DFT results

Compound; Space group; System; Functional; Result
cubic Rb2B12H12; Fm-3, cubic; evaluated at temperature T = 300 K; r2SCAN; median lifetime (heat carriers) 6.1 ps
monoclinic Pd(NO3)2; P21/c, monoclinic; evaluated at temperature T = 300 K; r2SCAN+rVV10; median lifetime (heat carriers along the best direction) 5.2 ps
monoclinic NaFe(SO4)2; C2/m, monoclinic; evaluated at temperature T = 300 K; r2SCAN+U; median lifetime (heat carriers along the worst direction) 1.6 ps
trigonal K2MgRuH6; P-3m1, trigonal; evaluated at temperature T = 300 K; r2SCAN; median lifetime (heat carriers) 6.0 ps
trigonal RbFe(SO4)2; P-3, trigonal; evaluated at temperature T = 300 K; r2SCAN+U; median lifetime (heat carriers along the best direction) 2.2 ps
monoclinic Cu3GeO2(PO4)2; P21/m, monoclinic; evaluated at temperature T = 600 K; r2SCAN; median lifetime (heat carriers) 2.4 ps
hexagonal Sc2(SeO3)3; P63/m, hexagonal; evaluated at temperature T = 300 K; r2SCAN; median lifetime (heat carriers along the worst direction) 9.5 ps
triclinic Na2S2O8; P-1, triclinic; evaluated at temperature T = 300 K; r2SCAN; median lifetime (heat carriers) 2.0 ps